Simulation summary

crystal  symmetry  case  theory  remark  result
HfZr2TaS8  P2  ultrathin sheet, 2 layers  optB88-vdW  -  electronic density of states near the Fermi level (within about 0.2 eV) 0.337 states/eV per atom
InGaAl2O6  R3  Ge on the Ga site (Ge_Ga), 1 in 4  DFT (PBE)  -  a-axis lattice constant 5.102 Å; cell parameter along the c axis 13.62 Å; average distance from the dopant site to its 6 nearest neighbors 2.000 Å; lattice volume change on a per-atom basis 1.050 %
LuCoGa5  P4/mmm  Sn on the Ga site (Sn_Ga) (3-fold site), 1 in 20  DFT (PBE)  -  a-axis lattice constant 4.221 Å; cell parameter along the c axis 6.786 Å; average distance from the dopant site to its 3 nearest neighbors 2.607 Å; lattice volume change on a per-atom basis 1.912 %
WSSe  Pm  ultrathin sheet, 2 layers  PBE+D3(BJ)  doubtful  ionization potential (IP) 4.97 eV